When Co4 Ga5 Ni1 [P4/mmm] is calculated with r²SCAN, the mean atoms-in-molecules (AIM) basin volume for Co is 11.9 Å³, the mean atoms-in-molecules (AIM) basin volume for Ni is 12.0 Å³ and the mean atoms-in-molecules (AIM) basin volume for Ga is 11.5 Å³.
When As2 Ba1 Li2 [I4/mmm] is calculated with HSE, the computed band gap E_g is 0.61 eV.
We ran r²SCAN on Hf6RuN [P-1] and found that its DOS(E_F) is 0.45 per eV per atom.
When C₁₂H₃₂Br₂NiO₄S₆ [P1̄] is calculated with r2SCAN+rVV10, the atomic volume is 9.7 Å³ per atom.
When C₇H₄ClFO [P2₁/c] is calculated with r2SCAN+rVV10 shifted to the HSE06 gap, the refractive index at 31° from [001] at a wavelength of 589 nm is 1.51, the refractive index for 589 nm light polarised at an angle of 36° to the a-axis is 1.99 and the index of refraction for b-polarized light (589 nm) is 2.05.
We ran HSE on Ce1 Fr1 O8 S2 [P3̄] and found that its max. abs. magnetic moment per Ce atom (within atomic spheres) is 0.94 Bohr magnetons.
We ran r2SCAN+rVV10 on Au3 K2 Rb1 Sb2 [R3̄m] and found that its atomic volume is 30.1 Å³ per atom.
When Ba2VO4Cl [Pbcm] is calculated with r²SCAN, the atomic volume is 20.5 Å³ per atom.